First-principles data

[HSE06 ΔSCF on r2SCAN geometries] amorphous InGaZnO4 (cooled at 270 K/ps), Zn atom (neighbours O at 1.93, 1.97, 1.98 and 2.04 Å; nearest metal Ga at 2.88 Å), defect-free, quenched sample 5 (remark: not checked against measurements; a learned potential made the glass): Zn 2p core-level binding energy shift relative to the Zn average in the defect-free film = 0.57 eV